First-principles data

formula & space group & system & method & result & lab value \\
\hline
rock-salt strontium oxide & - & biaxially strained by +2% in the (110) plane & HSE06 & computed smallest direct gap 4.861 eV; hole mass (harmonic mean over directions) 0.920 m_e; energy relative to the unstrained cell 8.241 meV/atom; mean in-plane stress, positive in tension 3.774 GPa & unstrained SrO (NaCl type, Fm-3m): smallest direct gap = 5.79 eV (single crystal, 2 K, direct gap at X point) \\
carbon ditelluride (CTe$_2$) & No. 136 & - & MN12-SX & computed smallest direct gap 2.083 eV & - \\
In$_2$Al$_4$As$_5$Sb & No. 156 & at 8 GPa & GLLB-SC & computed smallest direct gap 1.538 eV & - \\
Ag$_6$SO$_6$ & No. 148 & - & GW (G0W0 from r2SCAN) & computed smallest direct gap 1.386 eV & - \\